DFT results

formula	symmetry	case	theory	remark	result
C8H4O4Sn	C2, monoclinic	-	r²SCAN and r²SCAN+rVV10	signs depend on the cell's orientation	r61^el 0.46 pm/V; r41^el -0.46 pm/V; r12^el 0.38 pm/V; r52^el -0.31 pm/V; r32^el -0.94 pm/V; r43^el -1.00 pm/V
La2RhIrB2N2	P-4m2, tetragonal	-	PBEsol + spin-orbit coupling	-	superconducting Tc (mu* = 0.10) 0.18 K; superconducting Tc (mu* = 0.16) 0.00 K
dimolybdenum carbide (Mo2C)	P-31m, trigonal	600 K	DFT-r2SCAN	metallic, and in good metals electrons carry most of the heat; by r2SCAN, their part is 15 W/(m K) at 300 K; the lattice part leaves out scattering by electrons, so may be too high	a-axis lattice thermal conductivity of a single 100 nm grain 6.8 W m⁻¹ K⁻¹; b-axis lattice thermal conductivity of a single 100 nm grain 6.8 W m⁻¹ K⁻¹; lattice thermal conductivity κL of an individual 100 nm crystallite along the c axis 5.9 W m⁻¹ K⁻¹
TiCu3	Pmmn	-	DFT-r2SCAN	-	pressure derivative of the highest mode frequency 3.5 cm-1/GPa; Grueneisen coefficient of the highest-lying vibrational mode 2.00; minimum phonon Gruneisen parameter with a low-frequency cutoff of 50 cm-1 1.4; B 158 GPa